Simulation summary

compound	space group	functional	largest normal-mode wavenumber at the simulation cell's Brillouin-zone center [cm^-1]
SrRaO2	R-3m, no. 166	DFT-r2SCAN	402.8